[LAK on r2SCAN geometries] amorphous ternary oxide containing indium and gallium in a mole ratio of 1 to 2, Ga atom (neighbours O at 1.81, 1.84, 1.86 and 1.90 Å; nearest metal In at 2.93 Å; 1.99 Å from the defect) at an O vacancy (charge +2; the missing O was bonded to 1 In and 2 Ga; nearest metals Ga at 1.7 Å, Ga at 2.0 Å, In at 2.5 Å, Ga at 3.0 Å and Ga at 3.0 Å) (remark: such values missed their lab check; a learned potential made the glass): nuclear quadrupole coupling constant C_Q of ⁷¹Ga = -14.2 MHz, EFG asymmetry parameter η = 0.63
[HSE06 on r2SCAN geometries] amorphous 2:3:1 indium-gallium-zinc oxide, Ga atom (bonded to 4 O at 1.82 to 1.94 Å), defect-free, melt-quenched sample 6 (remark: such values missed their lab check; a learned potential made the glass): nuclear quadrupole coupling constant C_Q of ⁷¹Ga = 21.9 MHz
[HSE06 on r2SCAN geometries] amorphous Ga-Zn oxide (Ga:Zn = 1:1), Ga atom (bonded to 4 O at 1.79 to 1.98 Å), defect-free, quenched sample 5 (remark: such values missed their lab check; a learned potential made the glass): nuclear quadrupole coupling constant C_Q of ⁷¹Ga = -26.7 MHz
[HSE06 on r2SCAN geometries] amorphous Ga-Zn oxide (Ga:Zn = 5:1), Ga atom (bonded to 4 O; 3.89 Å from the defect) at interstitial H (charge +1; as a hydroxyl; nearest metals Ga at 2.3 Å, Zn at 2.3 Å, Ga at 2.6 Å, Ga at 2.7 Å and Ga at 2.8 Å) (remark: such values missed their lab check; a learned potential made the glass; includes a lasting rearrangement of the glass): nuclear quadrupole coupling constant C_Q of ⁷¹Ga = 16.4 MHz
[r2SCAN] amorphous 1:1:4 indium-gallium-zinc oxide, Ga atom (bonded to 4 O at 1.85 to 1.90 Å), defect-free, melt-quenched sample 5 (remark: such values missed their lab check; a learned potential made the glass; the sign means little, as η is near 1): nuclear quadrupole coupling constant C_Q of ⁷¹Ga = -10.5 MHz, EFG asymmetry parameter η = 0.95
[HSE06 on r2SCAN geometries] amorphous ternary oxide containing indium and gallium in a mole ratio of 1 to 5, Ga atom (bonded to 4 O at 1.84 to 1.96 Å), defect-free, melt-quenched sample 6 (remark: such values missed their lab check; a learned potential made the glass): nuclear quadrupole coupling constant C_Q of ⁷¹Ga = -29.4 MHz
[HSE06 on r2SCAN geometries] glassy Ga2O3, Ga atom (bonded to 6 O at 1.93 to 2.08 Å), defect-free, melt-quenched sample 8 (remark: such values missed their lab check; a learned potential made the glass): nuclear quadrupole coupling constant C_Q of ⁷¹Ga = -8.0 MHz
[HSE06 on r2SCAN geometries] amorphous 1:4:1 indium-gallium-zinc oxide, Ga atom (bonded to 6 O; 3.73 Å from the defect) at an O vacancy (charge 0; the missing O was bonded to 1 In, 2 Ga and 1 Zn; nearest metals Ga at 1.5 Å, Zn at 1.8 Å, In at 2.3 Å, Ga at 2.8 Å and Zn at 3.1 Å) (remark: such values missed their lab check; a learned potential made the glass): nuclear quadrupole coupling constant C_Q of ⁷¹Ga = 23.5 MHz
[r2SCAN] amorphous 3:2:1 indium-gallium-zinc oxide, Ga atom (bonded to 4 O; 2.40 Å from the defect) at an O vacancy holding two H (charge +2; as one H on metal and a hydroxyl; the missing O was bonded to 1 In, 1 Ga and 1 Zn; nearest metals Zn at 1.9 Å, Ga at 1.9 Å, In at 2.3 Å, Ga at 3.3 Å and In at 3.7 Å) (remark: such values missed their lab check; a learned potential made the glass): nuclear quadrupole coupling constant C_Q of ⁷¹Ga = -19.6 MHz, EFG asymmetry parameter η = 0.51
[r2SCAN] amorphous ternary oxide containing gallium and zinc in a mole ratio of 2 to 1, Ga atom (bonded to 4 O; 3.99 Å from the defect) at an O vacancy holding two H (charge 0; as two H on metals; the missing O was bonded to 2 Ga and 2 Zn; nearest metals Zn at 1.7 Å, Ga at 2.0 Å, Ga at 2.2 Å, Zn at 2.4 Å and Zn at 3.5 Å) (remark: such values missed their lab check; a learned potential made the glass): nuclear quadrupole coupling constant C_Q of ⁷¹Ga = -12.6 MHz, EFG asymmetry parameter η = 0.83
[r2SCAN] amorphous In-Ga-Zn oxide (In:Ga:Zn = 1:2:1), Ga atom (bonded to 4 O; 3.55 Å from the defect) at interstitial H (charge -1; as H on metal; nearest metals Zn at 1.6 Å, Ga at 1.8 Å, Ga at 2.6 Å, Ga at 3.2 Å and In at 3.2 Å) (remark: such values missed their lab check; a learned potential made the glass; usually not the lowest form at this charge; includes a lasting rearrangement of the glass; the sign means little, as η is near 1): nuclear quadrupole coupling constant C_Q of ⁷¹Ga = -10.8 MHz, EFG asymmetry parameter η = 1
[HSE06 on r2SCAN geometries] amorphous 1:3:6 indium-gallium-zinc oxide, Ga atom (bonded to 4 O at 1.82 to 1.89 Å) (the higher in coupling of 2 such), defect-free, melt-quenched sample 7 (remark: such values missed their lab check; a learned potential made the glass): nuclear quadrupole coupling constant C_Q of ⁷¹Ga = 17.8 MHz